{"compound": "Cs2Se", "space_group": "Fm-3m", "method": "revM11", "calculated min. direct gap [eV]": 6.301}
{"compound": "KLiGa2S4", "space_group": "I-4", "method": "PET-OMAD-S (machine-learned potential)", "mean atomic volume [Å^3/atom]": 22.5}
{"compound": "LaNi2As2", "space_group": "I4/mmm", "system": "(001)-plane biaxial strain: -0.75%", "method": "DFT-HSE06", "remark": "without LO-TO splitting", "highest phonon wavenumber at q = 0 (without LO–TO splitting) [cm⁻¹]": 241}
{"compound": "ordered AlAs0.5Sb0.5", "space_group": "P3m1", "system": "(0001)-plane biaxial strain: +1%", "method": "PBEsol on HSE06 bands+SOC", "spherically averaged electron mobility μn (300 K) [cm2/V·s]": 3037, "mean electron mobility in the plane of strain at room temperature [cm2/V·s]": 3228, "cross-plane electron mobility (normal to the strained plane, 300 K) [cm2/V·s]": 2654, "300 K hole mobility μp, avg. over crystal directions [cm2/V·s]": 620.9, "⟨μh⟩ in the strained plane (300 K) [cm2/V·s]": 843.9, "300 K hole mobility in the direction normal to the strained plane [cm2/V·s]": 175.0}
{"compound": "SbBr3", "space_group": "P-1", "method": "HSE06+D3(BJ)", "calculated min. direct gap [eV]": 3.467}
{"compound": "MnSiO3", "space_group": "Pmma", "system": "on the lattice of CuSiO3", "method": "rVV10", "lowest ω_opt(Γ) (< 0 if imaginary) [cm⁻¹]": -59.86}
{"compound": "Hf2CrRh", "space_group": "P4/mmm", "method": "DFT-r2SCAN", "mean atomic volume [Å^3/atom]": 16.9}
{"compound": "Zr6IrPd", "space_group": "I4/mmm", "method": "DFT-PBEsol", "bulk modulus [GPa]": 128}
{"compound": "NbAuAl2", "space_group": "P4/mmm", "method": "rev-vdW-DF2", "density of states within about 0.2 eV of the Fermi energy [states/eV per atom]": 0.380, "mean Fermi velocity ⟨vF⟩ [10⁵ m/s]": 4.920}
{"compound": "Pb2SnS3", "space_group": "Immm", "system": "(010)-plane biaxial strain: +1.5%", "method": "HSE12s", "calculated band gap [eV]": 0.37}
{"compound": "Cr5Ta", "space_group": "P6/mmm", "method": "PET-OMat-S (machine-learned potential)", "E_form [eV atom⁻¹]": 0.24}
{"compound": "AlNbO4", "space_group": "I4_1md", "method": "HSE12s", "calculated min. direct gap [eV]": 4.057, "harmonic mean of the directional hole effective masses [m0]": 1.615, "isotropic shear modulus μ (Hill approximation) [GPa]": 130.0, "Young's modulus E in the Hill approximation [GPa]": 331.1, "elastic tensor component C11 [GPa]": 471.5, "elastic tensor component C12 [GPa]": 48.17}
{"compound": "ordered CdS0.75Se0.25", "space_group": "P-4m2", "method": "DFT-PBEsol", "remark": "without LO-TO splitting", "highest phonon wavenumber at q = 0 (without LO–TO splitting) [cm⁻¹]": 282}
{"compound": "BeS", "space_group": "P42/mnm", "method": "DD-RSH-CAM", "calculated min. direct gap [eV]": 5.575}
{"compound": "TiW2MoS2Se6", "space_group": "Pmm2", "method": "revTPSS", "remark": "doubtful: it includes the strain energy of another functional's geometry", "ΔE_mix vs. Pmm2 W3MoS2Se6 and Pmm2 Ti3MoS2Se6 [meV per atom]": 20.07}
{"compound": "BaSr2Ga4O9", "space_group": "R32", "method": "DFT (LDA)", "remark": "doubtful: it includes the strain energy of another functional's geometry", "E_form [eV atom⁻¹]": -2.49}
{"compound": "WIrCu", "space_group": "P4/nmm", "system": "in the RuIrCu lattice", "method": "DFT-PBEsol", "300 K lattice-scattering resistivity in the basal plane [μΩ cm]": 9.218, "c-axis resistivity due to electron-phonon scattering at room temperature [μΩ cm]": 22.93, "dimensionless electron–phonon coupling λel-ph": 0.363, "mean free path of electrons at room temperature [nm]": 6.908}
{"compound": "Ti2Ru4NiAl3", "space_group": "P4mm", "method": "r²SCAN+rVV10", "density of states within about 0.2 eV of the Fermi energy [states/eV per atom]": 0.432}
{"compound": "CsRb2NbSe3Te", "space_group": "Cm", "system": "+2% strain applied along the [010] axis", "method": "DFT-r2SCAN", "energy relative to the unstrained structure [meV per atom]": 0.690, "uniaxial stress (tension positive) [GPa]": 0.265}
{"compound": "HfPdCuSi2", "space_group": "I-4m2", "method": "TM", "density of states within about 0.2 eV of the Fermi energy [states/eV per atom]": 0.271}
{"compound": "SnZnSeTe", "space_group": "Pm", "method": "DFT-r2SCAN", "remark": "without LO-TO splitting", "highest phonon wavenumber at q = 0 (without LO–TO splitting) [cm⁻¹]": 235}
{"compound": "VNi6Cd", "space_group": "P4/mmm", "method": "PET-OMat-S (machine-learned potential)", "bulk modulus [GPa]": 175}
{"compound": "Nb4Pt", "space_group": "Fmmm", "method": "vdW-DF2", "density of states within about 0.2 eV of the Fermi energy [states/eV per atom]": 1.219}
{"compound": "rhombohedral ZnIn2S4", "space_group": "R3m", "system": "(0001)-plane biaxial strain: +1%", "method": "PET-OMAD-S+D3(BJ) (machine-learned potential)", "energy relative to the unstrained structure [meV per atom]": 1.503, "mean in-plane stress σ∥ (positive = tensile) [GPa]": 1.095}